First-principles data

Within r2SCAN, RuTi3S6 [R-3] is found to have a theoretical band gap E_g of 0.00 eV. ZnPt2CaSi [P4/nmm] was studied in HSE06, where its theoretical band gap E_g equals 0.00 eV.